Simulation summary

Calculations on CH₂C(CH₂)NH₂* on Cu(111) with rev-vdW-DF2 yield a minimum adsorbate–surface C–Cu distance of 2.11 Å, a minimum adsorbate–surface N–Cu distance of 2.17 Å, a r(C–C) within the adsorbate of 1.42 Å and a C-N bond length of the adsorbed species of 1.42 Å.